Computed values

When the Mg_i defect in 4H-SiC (in the growth that favours it most, with chemical potentials relative to the elements of -0.01 eV for Mg) is calculated with r2SCAN with HSE06 band edges + a hydrogenic model with r2SCAN's band mass (remark: a lower state may be missing; not checked against measurements), the ΔEf(q = +1) with the Fermi energy at the VBM is 4.98 eV and the ΔEf(q = 0) with the Fermi energy at the VBM is 8.07 eV.
When antipolar orthorhombic (Pbca) ZrO2 with Ce on 12.5% of the cation sites, with the dopants filling adjacent cation planes in turn, normal to the polar phase's a axis (stress-free, Zr28Ce4O64 cell) is calculated with DFT-LDA, the pseudocubic short-axis length is 5.041 Å, the intermediate axis length of the pseudocubic unit cell is 5.074 Å and the longest edge of the pseudocubic cell is 5.248 Å.
When the SiH3SiHSiH3 adsorbate on a NiSi(111) slab with Ni/Si termination and 1.9 preadsorbed C5H5 per nm² (1.54 nm² cell) is calculated with r2SCAN+rVV10//rev-vdW-DF2 (remark: the same calculation in rev-vdW-DF2 missed its lab check on clean surfaces), the formation energy referenced to gas-phase SiH4 and H2 is -1.26 eV.
We ran RPBE on r2SCAN geometries on the Ru vacancy at the (111) coherent twin boundary in Ru (Fm-3m) (remark: not checked against measurements; the reference site may not be converged) and found that its segregation energy at the site closest to the fault plane (negative = bound) is -0.063 eV and its segregation energy at the lowest-energy site near the fault (negative = bound) is -0.131 eV.
When the Be_Mg defect in rock-salt MgO (neutral, Be relaxed off the site, 1e20 defects/cm³) is calculated with r2SCAN + T-matrix and Boltzmann transport (remark: this method missed its lab check), the average phonon-defect scattering rate at 2 THz is 0.45 ns⁻¹, the average phonon-defect scattering rate at 3 THz is 2.3 ns⁻¹, the average phonon-defect scattering rate at 4 THz is 7.7 ns⁻¹, the average phonon-defect scattering rate at 6 THz is 71 ns⁻¹, the average phonon-defect scattering rate at 8 THz is 98 ns⁻¹ and the average phonon-defect scattering rate at 12 THz is 120 ns⁻¹.
We ran transition-state theory on ωB97M-V//PBE0-D3(BJ) on the gas-phase reaction ZrCp2(OiPr)2 → ZrCp2H(OiPr) + Me2CO (remark: not checked against measurements) and found that its common logarithm of the unimolecular rate coefficient in the high-pressure limit (s⁻¹), 200 °C is -9.4, its common logarithm of the unimolecular rate coefficient in the high-pressure limit (s⁻¹), 300 °C is -5.4 and its common logarithm of the unimolecular rate coefficient in the high-pressure limit (s⁻¹), 400 °C is -2.6.
We ran r2SCAN+rVV10 on a rearranged form of amorphous Al2O3 with OH, after replacing 1.8 OH per nm² by Cl (1.11 nm² cell) (remark: a rebuilt layer, which a real surface needn't reach; one patch of a glass that a learned potential made) and found that its ΔV_vac relative to the unmodified surface, referenced to the bulk-like potential in the slab interior is 1.43 eV.
We ran ωB97M-V//r2SCAN+rVV10 on the reaction O-H* + HfCpCl3 → O-HfCl3* + CpH (HfCpCl3 = trichloro(cyclopentadienyl)hafnium) on β-Si3N4(0001) with 6.0 OH and 6.0 NH per nm² (1.50 nm² cell) (remark: not checked against measurements; the slab has a lower form) and found that its reaction energy with the products still adsorbed, referenced to the separated reactants is -0.54 eV, its reaction energy from the separated reactants to the separated products is 0.08 eV and its byproduct desorption energy, E_des is 0.62 eV.
We ran RPBE ΔSCF on r2SCAN+rVV10 geometries on a surface Ir atom (bonded to O and 9 Ir, and to Si of the adsorbate; 1.1 Å below the adsorbate-free surface's top heavy atom; one of 2 alike) beside reacted trisilylamine (split into H4NSi3 (on Ir and O) and 5 × H (on Ir)) on p(2×2)-O/Ir(111) (0.25 ML, fcc hollow) (coverage 0.98 per nm²) (remark: its lab check passed, but had no case like this; other products may be lower) and found that its Fermi-referenced Ir 4f7/2 XPS binding energy calibrated to a single measured peak is 60.73 eV and its Ir 4f7/2 BE shift from the substrate signal is -0.08 eV.
When a free pair of neutral argon and xenon atoms (lowest electronic state found, head-on collision, by centre-of-mass energy) is calculated with scalar-relativistic MP2 (remark: the same calculation in r2SCAN missed its lab check on noble gases' repulsion below 80 eV), the internuclear separation at closest approach for E = 1 eV is 2.693 Å, the internuclear separation at closest approach for E = 3 eV is 2.361 Å, the internuclear separation at closest approach for E = 10 eV is 1.961 Å, the internuclear separation at closest approach for E = 30 eV is 1.566 Å, the internuclear separation at closest approach for E = 100 eV is 1.188 Å and the internuclear separation at closest approach for E = 300 eV is 0.874 Å.
When Ti(HN(CH3)2)(N(CH3)2)(NH) adsorbed on N/Ti-terminated TiN(100) is calculated with rev-vdW-DF2, the sum of net atomic Bader charges over the adsorbate is 0.12 e, the adsorption-induced work function change at a coverage of one adsorbate per 1.07 nm² is -0.91 eV and the highest-frequency harmonic mode of the adsorbate is 3446 cm⁻¹.
When the Si_N defect in wurtzite GaN (charge -1, atom: Ga with 3 N at 1.96 Å and 1 Si at 2.19 Å, 2.2 Å from the defect) is calculated with PBEsol ΔSCF on r2SCAN geometries (remark: such values missed their lab check, which had only other elements), the Ga 2p core-level shift relative to the perfect crystal is -0.95 eV.
We ran binary-encounter-Bethe (BEB) theory on Hartree-Fock orbitals with an ωB97M-V threshold on gaseous OsI (name: osmium monoiodide) (remark: not checked against measurements; its ionization threshold is unsure; Hartree-Fock's electronic state may differ from DFT's) and found that its electron-impact ionization rate constant (Maxwellian EEDF, Te = 2 eV) is 8.6e-16 m³/s, its electron-impact ionization rate constant (Maxwellian EEDF, Te = 3 eV) is 5.4e-15 m³/s, its electron-impact ionization rate constant (Maxwellian EEDF, Te = 5 eV) is 2.7e-14 m³/s and its electron-impact ionization rate constant (Maxwellian EEDF, Te = 10 eV) is 1.1e-13 m³/s.
When the ethylenediamine-mediated aqueous-phase reaction of H2O with the silicon cluster model Si(SiH3)2(OH)-SiH3 that breaks the Si–Si bond (3 further explicit waters, etchant at 1 mol/L, associative path) is calculated with PBE0-D3(BJ)/SMD//B3LYP-D4 (remark: this method missed its lab check), the Gibbs energy ΔG of the post-reactive complex relative to the reactants at infinite separation (25 °C) is -67.4 kJ mol⁻¹.
When electron ionization of gaseous Ni(PF3)3 with neutral loss of Ni(PF3)2 to leave PF3⁺ and 2 free electrons is calculated with PBE0-D3(BJ)//ωB97X-D3(BJ) (remark: not checked against measurements), the 0 K thermochemical limit for the reaction is 12.78 eV.
When gaseous AlMeI2 (name: diiodo(methyl)aluminium) is calculated with r2SCAN-D4//ωB97X-D3(BJ) (remark: this method's mean absolute error is over its lab check's limit), the vertical ionization potential is 9.09 eV.
When the O_Ru defect 2.1 Å beneath the Al/Ru-terminated (110) surface of RuAl (O relaxes off the site) is calculated with rev-vdW-DF2, the signed vertical distance of O above the clean slab's top atoms is -2.20 Å, the O displacement from the ideal lattice site is 1.10 Å, the nearest-neighbor O–Al distance is 2.00 Å, the nearest-neighbor O–Ru distance is 2.11 Å, the net charge on oxygen (Bader partitioning) is -1.57 e and the maximum atomic displacement d_max in the host is 0.28 Å.
When an O atom (neighbours Ga at 1.85 Å (which has 5 O), Zn at 2.02 Å (4 O), In at 2.09 Å (4 O); 3.32 Å from the defect) at an O vacancy holding two H (charge 0; as two H on metals; the missing O was bonded to 2 In and 1 Ga; nearest metals In at 2.0 Å, Ga at 2.0 Å, In at 2.9 Å, Ga at 3.6 Å and Ga at 3.9 Å) in InGaZnO4 in the amorphous phase is calculated with LAK ΔSCF on r2SCAN geometries (remark: not checked against measurements; a learned potential made the glass; includes a lasting rearrangement of the glass), the O 1s chemical shift in binding energy, referenced to the average of all O sites in the defect-free film is -0.41 eV.
When the gas-phase reaction Co(CH2CHCH2)(CO)3 + HCOOH → Co(HCOO)(CO)3 + CH3CHCH2 is calculated with ωB97X-D3(BJ), the ΔS‡(298 K, 1 bar) from separated reactants on the triplet surface is -126.3 J/(mol K) and the ZPE term in the triplet-channel enthalpy barrier referenced to infinitely separated reactants is -22.3 kJ mol⁻¹.
We ran r2SCAN-D4//ωB97X-D3(BJ) on the gas-phase dissociative electron attachment e⁻ + GaMe(OAc) → GaMe + OAc⁻ (remark: not checked against measurements) and found that its 0 K thermochemical limit for the reaction is 0.16 eV.
When an O atom (bonded to 2 Ga at 1.81 to 1.88 Å and 1 Zn at 1.93 Å; 3.2 Å from the defect's centre; 5.6 Å into the amorphous InGa3Zn2O8 from the interface) at an O vacancy with added N (charge -1; 6.2 Å into the amorphous InGa3Zn2O8 from the interface) in a stack of a-HfO2 on a-InGa3Zn2O8 is calculated with PBEsol ΔSCF on HSE06 geometries (remark: atoms' shifts narrowly missed their lab check; one small model of the interface; includes a wider rearrangement of the stack), the core-level shift (CLS) of O 1s from its mean binding energy inside the pristine (defect-free) amorphous InGa3Zn2O8 is -0.32 eV, the O 1s core-level shift in the initial-state approximation, relative to the average for atoms inside the amorphous InGa3Zn2O8 in the absence of the defect is -0.49 eV and the O 1s CLS, screening part (ref. mean line inside defect-free a-InGa3Zn2O8) is 0.17 eV.
We ran rev-vdW-DF2 on the reaction (Cp)* → cyclo[CCHCHCHCH]* + H* on Rh(111) precovered with 3.0 I per nm² (1.01 nm² cell) (remark: this method missed its lab check on clean surfaces' barriers) and found that its energy barrier for the surface reaction from the adsorbed initial state is 1.19 eV, its reverse reaction barrier with respect to separately adsorbed products is 0.49 eV and its transition-state destabilization relative to the clean surface, both energies referenced to the gas (positive = less stable) is 0.22 eV.
When a free pair of neutral hafnium and tantalum atoms (lowest electronic state found, head-on collision, by centre-of-mass energy) is calculated with scalar-relativistic PBE0 (remark: not checked against measurements), the internuclear separation at closest approach for E = 300 eV is 0.969 Å, the internuclear separation at closest approach for E = 1000 eV is 0.749 Å and the internuclear separation at closest approach for E = 3000 eV is 0.572 Å.
We ran DD-RSH-CAM on Ag on Ge's site in zinc-blende GeSi (F-43m) (remark: unreliable, as a larger cell changes the relaxation energy greatly) and found that its relaxation energy for hole capture in charge state -1 is 0.15 eV and its average phonon energy for hole capture in charge state -1 is 34 meV.
When an isolated Cu adatom on Co(0001) under 1.5% biaxial compressive strain is calculated with transition-state theory on r2SCAN+rVV10 with RPBE's prefactor (remark: not checked against measurements; only a scale, as the barrier is under 3 kT), the rate constant k_hop(25 °C) per path, easiest direction is 1.8e+11 s⁻¹, the rate constant k_hop(100 °C) per path, easiest direction is 2.8e+11 s⁻¹, the rate constant k_hop(250 °C) per path, easiest direction is 4.6e+11 s⁻¹ and the rate constant k_hop(400 °C) per path, easiest direction is 6.1e+11 s⁻¹.
We ran DD-r2SCAN on the Cr_In defect in cubic In2O3 (in its lowest form at each charge) (remark: the supercell may bias an open shell's anisotropy; not checked against measurements) and found that its lowest of the three principal elastic dipole components, charge +1, Fermi level pinned to the VBM (positive = lattice dilation) is -11.9 eV, its middle of the three eigenvalues of the elastic dipole P, charge state q = +1, Fermi level pinned at the VBM, P > 0 for expansion is -11.6 eV and its largest principal elastic dipole component, q = +1, Fermi level referenced to and set at the VBM (positive sign for lattice dilation) is -10.9 eV.
We ran HSE on the S_i defect in baddeleyite-type HfO2 (in the lowest form on its migration path) (remark: a rival form or path lies close; not checked against measurements) and found that its relaxation volume for q = +2, EF at the VBM is 10.0 Å³ and its relaxation volume ΔV_rel of the +2 charge state, Fermi energy at the conduction band edge is 10.1 Å³.
When the gas-phase dissociative electron attachment e⁻ + SiH(OMe)2 → SiH(OMe)⁻ + OCH3 is calculated with B2GP-PLYP-D3(BJ)//ωB97X-D3(BJ) (remark: not checked against measurements), the 0 K thermochemical limit for the reaction is 3.08 eV.
When an ordered monolayer of the phosphonic acid C12H27O3P (R-PO(OH)2 → RPO3* + H2, R = dodecyl) on bare Au(111) substrate (4.58 molecules per nm², 1 per cell) is calculated with optB88-vdW on rev-vdW-DF2 geometries (remark: this kind of calculation missed its lab check; such changes were mostly too negative; noisy by about 0.05 eV; without the herringbone reconstruction), the work function shift ΔΦ on coating is 0.03 eV.
When Ge on Ta's site in TaSi2 (P6222) is calculated with r²SCAN (remark: not checked against measurements), the formation energy above that of the most favorable Ge site, at the Ta-rich extreme where the formation energy of a native defect falls to zero is 6.66 eV, the formation energy above that of the most favorable Ge site, at the Si-rich extreme where the formation energy of a native defect falls to zero is 0.42 eV and the ΔEf relative to the most stable Ge site (midpoint chemical potentials) is 3.54 eV.
When the C_Zr defect in HfZrO4 (P21) (an ordered alloy) is calculated with G0W0 from r2SCAN + r2SCAN relaxation energies (remark: the host's gap may be too narrow; the carriers probably lie mostly on the host's atoms; not converged with the cell's size; not checked against measurements), the E(2-/0) - E_VBM is 4.21 eV.
We ran r²SCAN on an O atom (of a hydroxyl; neighbours Zn at 2.02 Å (which has 4 O), Zn at 2.04 Å (4 O), Zn at 2.20 Å (5 O); H at 0.972 Å; 0.97 Å from the defect) at interstitial H (charge +1; as a hydroxyl; nearest metals Zn at 2.4 Å, Zn at 2.4 Å, Zn at 2.6 Å, Zn at 2.7 Å and Zn at 2.7 Å) in amorphous In-Zn oxide (In:Zn = 1:5) (remark: such values missed their lab check; a learned potential made the glass) and found that its ¹⁷O C_Q is -6.36 MHz and its EFG asymmetry parameter η is 0.49.